rhombohedral Hf₂ZrN₂ (R3m, No. 160), substitutional carbon impurity at the nitrogen site (CN) (site 1 of 2), substituted fraction x = 1/14 by PBEsol → substitution energy 1.7 eV
RuAl6 (Cmcm), Ge substituting for Ru, 1 in 4 by r²SCAN → substitution energy 4.5 eV
monoclinic Cd₃Zn₂S₂Se₃ (Cm, No. 8), substitutional arsenic impurity at the selenium site (AsSe) (next to 1 Cd and 3 Zn), substituted fraction x = 1/9 by r²SCAN → substitution energy 2.2 eV
cubic Mg₆Si₂N (Fm3̄m, No. 225), substitutional tin impurity at the magnesium site (SnMg), substituted fraction x = 1/48 by SevenNet-0 (machine-learned potential) → substitution energy 0.2 eV